Calculated properties

r2SCAN+rVV10 with HSE06 band edges predicts that the F_Se defect in monoclinic Ca1 Cd1 Se4 Sn2 (#10) (2n site at (0.25, 0.5, 0.24)) has a (0/+) donor level above the valence band of 0.27 eV and a (0/+) donor level below the conduction band of 0.00 eV.